{"compound": "α-cristobalite SiO2 (101) with silanol number α_OH = 4.9 nm⁻² (single silanols)", "system": "C atom (in a molecule with no bond to the surface; bonded to 3 H and C; one of 2 alike) of intact adsorbed Hf(MeCp)2Me(OMe), adsorbate coverage of 0.61 per nm²", "method": "PBEsol ΔSCF on r²SCAN+rVV10 geometries", "remark": "not checked against measurements", "core-level C 1s binding-energy shift (relative to C bonded to 3 H and C in gaseous Hf(MeCp)2Me(OMe)) [eV]": -0.33}
{"compound": "amorphous Al2O3 bearing 7.2 OH groups per square nanometer", "system": "C atom (bonded to H and 2 C; one of 4 alike) of intact adsorbed benzotriazole, adsorbate coverage of 0.90 per nm²", "method": "HSE06 ΔSCF on r²SCAN+rVV10 geometries", "remark": "not checked against measurements; one small patch, and a learned potential made the glass; the surface is metastable, as it has a lower form", "core-level C 1s binding-energy shift (relative to C bonded to H and 2 C in gaseous benzotriazole, a mean over 4 such atoms) [eV]": 0.01}
{"compound": "clean monoclinic HfO2(-111) surface", "system": "C atom (in C2H6N; bonded to 3 H and N; one of 2 alike) of the adsorbed product of the step Hf(NMe2)4 → Hf(NMe2)3* + NMe2*, adsorbate coverage of 0.76 per nm²", "method": "r²SCAN ΔSCF on r²SCAN+rVV10 geometries", "remark": "not checked against measurements; the product may have lower forms", "core-level C 1s binding-energy shift (relative to C bonded to 3 H and N in gaseous Hf(NMe2)4, a mean over 8 such atoms) [eV]": -1.04, "initial-state part of the C 1s shift (relative to C bonded to 3 H and N in gaseous Hf(NMe2)4, a mean over 8 such atoms) [eV]": 0.05, "final-state (screening) part of the C 1s shift (relative to C bonded to 3 H and N in gaseous Hf(NMe2)4, a mean over 8 such atoms) [eV]": -1.09}